DFT results

crystal  space group  functional  result  expt.
N2TeU2  #139  r2SCAN meta-GGA  cohesive energy of the solid 6.24 eV per atom; electronic DOS g(E_F) 0.42 per eV per atom; γ_bare 4.90 mJ/(mol K²); crystallographic density D_x 10.72 g/cc  density 10.64 g/cm³ ((Na0.25Bi0.75)2O2Cl type, X-ray density)
BiEuO6Ra2  #12  r2SCAN meta-GGA  cohesive energy of the solid 4.86 eV per atom; crystallographic density D_x 8.98 g/cc; energy of formation including the spin-orbit interaction -2.380 eV per atom  -
Ba3Np2O4N3  P-1  r2SCAN meta-GGA  cohesive energy of the solid 5.81 eV per atom; crystallographic density D_x 7.84 g/cc  -
Ba2Bi  #62  r2SCAN+rVV10  cohesive energy of the solid 3.33 eV per atom  -